Calculated properties

formula	space group	system	method	remark	result
TaSnSe₄	P3̄m1, #164	neutral V_Sn, 24 atoms per supercell	DFT (LDA)	-	average DOS within approximately ±0.4 eV of the Fermi level 0.634 states/eV per atom
WMo₃Te₇S	Pm, #6	-	DFT (LDA)	-	average DOS within approximately ±0.4 eV of the Fermi level 0.352 states/eV per atom
ordered Sn₀.₁₂₅Ge₀.₆₂₅Si₀.₂₅	P3m1, #156	neutral V_Ge (site 2 of 5), 32 atoms per supercell	GFN1-xTB (tight binding)	-	average DOS within approximately ±0.4 eV of the Fermi level 0.102 states/eV per atom
ThPt2Si2	Immm	Fe substituting for Pt, under -1.2% of biaxial strain in the (100) plane, 25% Fe	DFT-PBEsol	-	average DOS within approximately ±0.4 eV of the Fermi level 0.615 states/eV per atom; degree of spin polarisation around E_F 3.80 %; net spin magnetic moment per cell 1.44 Bohr magnetons; largest local magnetic moment (spin contribution) 1.329 Bohr magnetons
Fe2SnGe	P-6m2	-	RPBE	-	average DOS within approximately ±0.4 eV of the Fermi level 0.843 states/eV per atom; degree of spin polarisation around E_F -33.27 %; largest local magnetic moment (spin contribution) 1.777 Bohr magnetons
Ge₇C	P3̄m1, #164	-	GFN1-xTB (tight binding)	-	average DOS within approximately ±0.4 eV of the Fermi level 0.154 states/eV per atom
IrPt7	Cmmm	-	DFT-PBE	-	average DOS within approximately ±0.4 eV of the Fermi level 1.458 states/eV per atom
Ir3SnO8	P2/m	neutral N interstitial, 24-atom cell	DFT-r2SCAN	-	average DOS within approximately ±0.4 eV of the Fermi level 0.346 states/eV per atom
Ti₂TaN₃	P3̄m1, #164	-	DFT-PBEsol	-	average DOS within approximately ±0.4 eV of the Fermi level 0.421 states/eV per atom
Mo₃C₂P	R32, #155	Te_C, on 1 of 8 sublattice sites	DFT-PBE	-	average DOS within approximately ±0.4 eV of the Fermi level 0.394 states/eV per atom
ordered WGe₀.₅Si₁.₅	Cmmm, #65	neutral V_W (next to 10 Si), 24 atoms per supercell	DFT-PBEsol	-	average DOS within approximately ±0.4 eV of the Fermi level 0.234 states/eV per atom
LiSc2Ga2	P4/mbm	-	DFT-PBE	-	average DOS within approximately ±0.4 eV of the Fermi level 0.748 states/eV per atom
SnGe	P3m1	In substituting for Sn (next to 4 Sn), 1 in 12	DFT (LDA)	-	average DOS within approximately ±0.4 eV of the Fermi level 0.122 states/eV per atom
Ti₂PbC MAX phase	-	-	DFT (LDA)	-	average DOS within approximately ±0.4 eV of the Fermi level 0.534 states/eV per atom
WVS₄	P6̄m2, #187	-	DFT (LDA)	-	average DOS within approximately ±0.4 eV of the Fermi level 0.382 states/eV per atom; degree of spin polarisation around E_F -6.96 %; largest local magnetic moment (spin contribution) 0.379 Bohr magnetons
Co₃Ni₂Si₁₀	P1̄, #2	-	DFT-PBEsol	-	average DOS within approximately ±0.4 eV of the Fermi level 0.223 states/eV per atom
HfTaTe4	P2/m	-	rev-vdW-DF2	-	average DOS within approximately ±0.4 eV of the Fermi level 0.497 states/eV per atom
K₃ZnHg₂Sb₃	R32, #155	-	DFT-PBE	-	average DOS within approximately ±0.4 eV of the Fermi level 0.058 states/eV per atom; enthalpy of mixing ΔH_mix from the P6̄m2 end members KHgSb and KZnSb 2.367 meV/atom
NbMoS₃Se	-	Cl_S (site 1 of 3) in a sheet, 16.7% Cl substitution	WC	doubtful: the average over energy may be far from the value at the Fermi level itself, and can even change the other way	average DOS within approximately ±0.4 eV of the Fermi level 0.302 states/eV per atom
NbMoSSe₃	P3m1, #156	Ta_Nb (next to 3 S and 3 Se), 16.7% Ta substitution	optB86b-vdW	-	average DOS within approximately ±0.4 eV of the Fermi level 0.372 states/eV per atom
shandite-type Ni₃Sn₂S₂	R3̄m, #166	Se_S, on 1 of 8 sublattice sites	DFT (LDA)	doubtful	average DOS within approximately ±0.4 eV of the Fermi level 0.496 states/eV per atom
PtNi₃Si₄	Pm, #6	neutral V_Ni (site 2 of 3), 32 atoms per supercell	DFT-r2SCAN	-	average DOS within approximately ±0.4 eV of the Fermi level 0.281 states/eV per atom
AuBe	P213	In substituting for Au, 6.25% In	DFT-PBEsol	-	average DOS within approximately ±0.4 eV of the Fermi level 0.135 states/eV per atom
SnSiGe₂S₄Se₄	Pm, #6	-	PBE+D3(BJ)	doubtful	average DOS within approximately ±0.4 eV of the Fermi level 0.156 states/eV per atom
Sn3PtTe8	P-3m1	-	DFT-PBE	-	average DOS within approximately ±0.4 eV of the Fermi level 0.546 states/eV per atom
TaNbC	P3m1, #156	-	DFT-r2SCAN	-	average DOS within approximately ±0.4 eV of the Fermi level 0.290 states/eV per atom
W₂MoVS₈	Pmm2, #25	Bi_W (site 2 of 2), on 1 of 4 sublattice sites	DFT (LDA)	doubtful: the average over energy may be far from the value at the Fermi level itself, and can even change the other way	average DOS within approximately ±0.4 eV of the Fermi level 0.279 states/eV per atom
Hf₂ZrTiWN₅	Imm2, #44	-	DFT-r2SCAN	-	average DOS within approximately ±0.4 eV of the Fermi level 0.389 states/eV per atom
Ag3Rh	Pm-3m	-	DFT-PBEsol	-	average DOS within approximately ±0.4 eV of the Fermi level 0.782 states/eV per atom; intraband plasma frequency ω_p (isotropic average) 5.255 eV; orientationally averaged ρλ figure of merit 9.034 10⁻¹⁶ Ω m²; mixing energy relative to Rh and Ag in the Fm3̄m structure 231.3 meV/atom
Zr₂InC MAX phase	-	neutral Nᵢ, 32 atoms per supercell	DFT-r2SCAN	-	average DOS within approximately ±0.4 eV of the Fermi level 0.317 states/eV per atom
BaIn₂Al₂	Imm2, #44	Si_Al (4-fold site), 25% Si substitution	DFT-r2SCAN	-	average DOS within approximately ±0.4 eV of the Fermi level 0.294 states/eV per atom
WVS₂Se₂	P3m1, #156	-	DFT-PBE	-	average DOS within approximately ±0.4 eV of the Fermi level 0.263 states/eV per atom; degree of spin polarisation around E_F -25.11 %; largest local magnetic moment (spin contribution) 0.996 Bohr magnetons